Calculated properties

| formula | symmetry | case | method | remark | result |
|---|---|---|---|---|---|
| TiCl4 on the clean rutile SnO2(110) surface | - | molecular adsorption, coverage 0.78 nm⁻² | RPBE-D3//r²SCAN+rVV10 | not checked against measurements; partly dissociated, with a bond stretched by over 18%; depends on the slab's thickness; at best metastable, as a reacted form is lower in r2SCAN+rVV10 | adsorbate binding energy Eb (more negative = stronger binding) -1.44 eV |
| substitutional hydrogen on an oxygen site, H_O, in amorphous indium gallium zinc oxide (In:Ga:Zn = 1:2:1) | - | mean over the 7 sites having 1 In and 2 Ga as neighbours | HSE06 | a learned potential made the glass; not checked against measurements; in r2SCAN it would probably ionise first at some sites | minimum one-step migration barrier of H from a metal cation to a lattice oxygen, giving OH, in the +1 charge state 1.27 eV |
| polar orthorhombic (Pca21) HfO2 with Y on 6.25% of the cation sites and compensating vacancies on 1.56% of the O sites, with the dopants filling adjacent cation planes in turn, normal to the polar phase's b axis | - | uniform P → −P switching, O through the cation planes via Pbcm, unstressed Hf30Y2O63 cell | HSE06 on r²SCAN+rVV10 geometries | not checked against measurements | barrier height for polarization switching 196.2 meV per formula unit |
| alpha-quartz SiO2 | P3221 | Pd on Si's site | DD-RSH-CAM | less sure for a partly filled d or f shell; a charge may not be stable; the host's gap may be too wide | (2-/3-) defect level above the top of the valence band 10.10 eV; (2-/3-) defect level below the bottom of the conduction band 0.82 eV; (3-/4-) defect level above the top of the valence band 10.13 eV; (3-/4-) defect level below the bottom of the conduction band 0.80 eV |
| Mo(C6H6)2(ads) on β-Si3N4(0001), surface termination 6.0 NH2/nm² + 6.0 NH/nm² | - | molecular adsorption, coverage 0.67 nm⁻² | RPBE-D3//r²SCAN+rVV10 | not checked against measurements | adsorbate binding energy Eb (more negative = stronger binding) -0.62 eV |
| a-InGaZnO4 (cooling rate 3 K/ps) | - | Zn atom (bonded to 4 O; 3.80 Å from the defect) at an O vacancy holding one H (charge +1; as H on metal; the missing O was bonded to 2 In and 1 Zn; nearest metals Zn at 1.8 Å, In at 2.1 Å, In at 2.1 Å, Ga at 3.3 Å and Zn at 3.5 Å) | HSE06 on r²SCAN geometries | such values missed their lab check; a learned potential made the glass | ⁶⁷Zn quadrupole coupling constant (C_Q) -21.8 MHz |
| a-In-Zn-O (cation ratio In:Zn = 1:1) | - | In atom (bonded to 5 O; 3.73 Å from the defect) at interstitial H (charge -1; as H on metal; nearest metals Zn at 1.6 Å, In at 2.1 Å, In at 2.3 Å, Zn at 2.6 Å and Zn at 3.1 Å) | r2SCAN | not checked against measurements; a learned potential made the glass; usually not the lowest form at this charge; includes a lasting rearrangement of the glass; without the cell's charged background, about 0.2 eV higher per unit of positive charge; with the core hole its sign may differ | initial-state In 1s core-level shift (CLS) from the mean In binding energy in the defect-free film -0.09 eV; initial-state In 1s core-level binding energy shift relative to the same atom in the defect-free structure -0.16 eV |
| Si46N32C26H28 model of a-SiCN:H at 21 at% H | - | one H2 molecule, most stable site in a single supercell, center 2.34 Å from the nearest unperturbed host atom, shortest guest–host distance d(H–H) = 2.17 Å, static | r²SCAN+rVV10 | the glass is a bond-switching model; for the intact gas, which may also react with the glass | molecular Bader charge -0.01 e; molecular bond length 0.748 Å; maximum displacement magnitude among the glass matrix atoms 0.05 Å; glass strain energy 0.00 eV |
| interstitial F in amorphous In-Zn oxide (In:Zn = 5:1) | - | charge -1, as a fluoride ion, with F bonded to In at 2.29 Å, Zn at 2.30 Å, In at 2.35 Å, In at 2.65 Å | r2SCAN | a learned potential made the glass | highest harmonic wavenumber of the defect with the host atoms frozen 310 cm-1; net charge on that F (Bader partitioning) -0.82 e |
| *NH2 → *NH + *H on the N/Ti-terminated TiN(100) facet | - | - | RPBE//rev-vdW-DF2 | not checked against measurements | ΔEr (each adsorbed species calculated separately) 1.09 eV |
| TaAs | I4_1md | free-standing 1.28 nm diameter [110] nanowire, 36 atoms per unit cell, composition Ta18As18, T = 300 K, transport along the wire axis | PBEsol on rescaled r²SCAN geometries | not checked against measurements; partly reconstructed from the ideal cut; the k-mesh may miscount a channel | G_ball (ΔEF = -0.2 eV) 4.75 G₀; G_ball (ΔEF = -0.1 eV) 4.44 G₀; G_ball (ΔEF = +0.1 eV) 4.26 G₀; G_ball (ΔEF = +0.2 eV) 3.55 G₀ |
| amorphous InGaZnO_x (In/Ga/Zn molar ratio 2/2/1) | - | Ga atom (neighbours O at 1.89, 1.95, 2.04 and 2.04 Å; H at 1.58 Å; nearest metal Ga at 2.89 Å; 1.58 Å from the defect) at interstitial H (charge -1; as H on metal; nearest metals Ga at 1.6 Å, In at 2.7 Å, Zn at 2.8 Å, In at 3.1 Å and Ga at 3.5 Å) | LAK ΔSCF on r²SCAN geometries | not checked against measurements; a learned potential made the glass; usually not the lowest form at this charge; includes a lasting rearrangement of the glass; without the cell's charged background, about 0.2 eV higher per unit of positive charge | Ga 2p binding energy relative to the average for gallium in the defect-free film -0.10 eV |
| single gas-phase pair of neutral Al and Tc atoms | - | lowest state identified, spin-unrestricted SCF | scalar-relativistic LDA | unlike r2SCAN's | 2M_S at R = 1.6 Å 2; 2M_S at R = 1.8 Å 2 |
| cleavage of SiHCH3* into CH3* and SiH* on δ-Ni2Si(100) terminated by Ni (axis convention b < a < c) | - | - | RPBE//rev-vdW-DF2 | - | transition-state energy relative to the adsorbed reactant 1.06 eV |
| clean (110)-oriented InP surface | - | Cl atom (bonded to Hf, and to In of the surface; one of 2 alike) of intact adsorbed HfCl4, coverage 0.68 × 10¹⁴ cm⁻² | PBEsol ΔSCF on r²SCAN+rVV10 geometries | its lab check passed, but had no case like this | Cl 2p3/2 core ionization energy (relative to the vacuum level of the surface with no adsorbate, calibrated using one experimental peak) 203.82 eV |
| amorphous InGaZnO_x (In/Ga/Zn molar ratio 10/1/1) | - | O atom (bonded to 3 In and 1 Ga; 3.53 Å from the defect) at interstitial H (charge -1; as H on metal; nearest metals In at 1.8 Å, In at 2.1 Å, In at 2.8 Å, In at 2.8 Å and In at 2.8 Å) | HSE06 on r²SCAN geometries | such values missed their lab check; a learned potential made the glass; usually not the lowest form at this charge | ¹⁷O NMR quadrupolar coupling parameter C_Q 2.33 MHz |
| gaseous Sn(OH)4 | - | - | PBE0-D3(BJ) | - | permanent dipole moment 0.01 D; highest occupied molecular orbital eigenvalue, ε_HOMO -9.19 eV; calculated ΔE_HOMO-LUMO 7.34 eV; ZPE 139.0 kJ/mol; standard molar entropy at 298 K 380 J/(mol K); strongest infrared absorption peak, harmonic wavenumber 3898 cm-1 |
| gas-phase dissociative ionization e⁻ + TaF4(OtBu) → TaF3(OtBu)⁺ + F + 2 e⁻ | - | - | r²SCAN-D4//ωB97X-D3(BJ) | not checked against measurements | thermochemical threshold Eth(0 K) 12.37 eV |
| a-In-Ga-O (cation ratio In:Ga = 1:1) | - | Ga atom (bonded to 4 O; to 5 O without the defect; 3.30 Å from the defect) at interstitial H (charge -1; as a hydroxyl; nearest metals Ga at 2.5 Å, In at 2.7 Å, Ga at 2.8 Å, In at 3.1 Å and Ga at 3.3 Å) | LAK on r²SCAN geometries | such values missed their lab check; a learned potential made the glass; it may ionize in a larger cell; metals trap two of the electrons, and in HSE06 such forms are almost never as stable as charge +1; includes a lasting rearrangement of the glass | ⁷¹Ga quadrupolar coupling constant C_Q -15.8 MHz |
| free-standing h-BN monolayer with an Cl adatom | - | - | r²SCAN+rVV10 | - | thermodynamically stable charge state with the Fermi level at mid-gap -1 e |
| the gas-phase dissociation TiI3⁺ → TiI2 + I⁺ | - | - | ωB97M-V//ωB97X-D3(BJ) | not checked against measurements; includes a large, rough spin-orbit shift; unsure, as CCSD(T) disagrees | E_diss at 0 K 4.31 eV |
| wurtzite Al0.75Sc0.25N with Lu on 2.08% of the cation sites | - | stress-free, one quasi-random Al35Sc12LuN48 cell | r2SCAN | the same calculation in r2SCAN+rVV10 missed its lab check | electronic dielectric constant in the basal plane 4.83; optical dielectric constant along the c-axis 5.03 |
| wurtzite-structure AlN with 8.33% of its cation sites occupied by Gd | - | (0001)-oriented film at -2% epitaxial strain, biaxial, one Al44Gd4N48 special quasirandom structure, uniform switching through the hexagonal layered (h-BN-type) phase | LDA | not checked against measurements | barrier height for polarization switching 558.3 meV per formula unit; total energy change on polarization reversal with the dopant configuration frozen 0.7 meV per formula unit |
| polar orthorhombic (Pca21) Hf0.5Zr0.5O2 with Al on 6.25% of the cation sites and Ta on 6.25% of the cation sites | - | stress-free, one quasi-random Hf14Zr14Al2Ta2O64 cell, uniform polarization reversal with oxygen crossing the cation planes, through Pbcm | PBEsol | not checked against measurements | barrier height for polarization switching 144.0 meV per formula unit; total energy change on polarization reversal with the dopant configuration frozen 2.9 meV per formula unit; switched charge density along c divided by two (Ps) 73.5 μC/cm² |